Computed values

Calculations on tetragonal GaSrSi (I41md) with rSCAN (remark: doubtful: it includes the strain energy of another functional's geometry) yield an E_form of -0.5 eV atom⁻¹.

With PBEsol, we obtain for RhPtAl2 (Cmmm) an E_form of -1.0 eV atom⁻¹.

Calculations on rhombohedral InAu2Sr (R-3m) with SevenNet-0 (machine-learned potential) yield an E_form of -0.6 eV atom⁻¹.

With r2SCAN+D3(BJ)-ATM, we obtain for triclinic Ga3AlCaO7 (P1) (remark: doubtful: it includes the strain energy of another functional's geometry) an E_form of -2.6 eV atom⁻¹.

With HSE06, we obtain for trigonal InNi2CuSb (P3m1) (remark: doubtful: it includes the strain energy of another functional's geometry) an E_form of -0.2 eV atom⁻¹.

Calculations on monoclinic NbCrSr2O6 (C2/m) with r2SCAN+rVV10 (remark: not the ground state; doubtful: it includes the strain energy of another functional's geometry) yield an E_form of -3.2 eV atom⁻¹.

Calculations on monoclinic BiYSr2O6 (C2/m) with HSE06 (remark: doubtful: it includes the strain energy of another functional's geometry) yield an E_form of -2.5 eV atom⁻¹.

Calculations on cubic ZnPtTaLi (F-43m) with rSCAN yield an E_form of -0.5 eV atom⁻¹.